Calculated properties

## Zr5CrN6 (space group C2/m), lattice fixed to that of Ti5CrN6
PBEsol+DMFT results
theoretical band gap: 0.00 eV

## LiZrIrSn (space group F-43m)
DFT-PBEsol results
density: 10.28 g/cm³
mean distance to the nearest neighbour: 2.779 Å
lattice constant a: 6.418 Å
mean distance from the Zr site to its 8 nearest neighbours: 2.779 Å

## C8H20Cu2I2N4S4 (space group P-1), under an applied pressure of 0.5 GPa
r²SCAN+D3(BJ) results
longest distance from I to its first shell of neighbours: 2.638 Å
change in volume: -3.522 %

## CaBi2HfO6 (space group R3), at 8 GPa
HSE06+BSE results
median energy of the optical transitions: 6.344 eV

## PbSe (space group I4/mmm)
HSE12 results
theoretical band gap: 1.20 eV
experimental value: PbSe (phase not stated): band gap 0.27 eV (300 K, at L point)

## Si5Ge4Sn (space group Imm2), [001] axis strained uniaxially by +2.4%
DFT-PBEsol results
energy relative to the unstrained cell: 3.849 meV/atom
uniaxial stress, positive in tension: 2.407 GPa

## CaGa2Bi2 (space group P6_3/mmc)
hybrid DFT (HSE06) results
remark: without LO-TO splitting
highest zone-center phonon: 247 cm-1

## TiWAl6 (space group C2/m)
MACE-MPA-0 (machine-learned potential) results
formation energy: -0.30 eV/atom

## Zr5MnSb3 (space group P6_3/mcm), spin-polarized, FM
MS-B86bl results
remark: doubtful: it includes the strain energy of another functional's geometry
formation energy: -0.66 eV/atom

## Ni4Cu3Ag2 (space group Imm2)
PET-OMat-S (machine-learned potential) results
remark: without LO-TO splitting
highest zone-center phonon: 233 cm-1

## Hf2Nb3CrN6 (space group P3m1)
OFR2 results
magnetic moment: 0.16 μB/atom

## W5Al2C3 (space group R-3m)
DFT (r2SCAN) results
density: 13.13 g/cm³
mean distance to the nearest neighbour: 2.254 Å
lattice constant a: 3.018 Å
lattice constant c: 48.53 Å
mean distance from the W site to its first shell of neighbours: 2.139 Å